Computed values

* Ga2MgSe2STe (space group P1): PBEsol+D3(BJ) (remark: doubtful) directional harmonic mean hole mass ⟨1/mh*⟩⁻¹ 0.422 m0
* TiAg4GeS6 (space group P1): PBEsol (remark: doubtful) directional harmonic mean hole mass ⟨1/mh*⟩⁻¹ 0.925 m0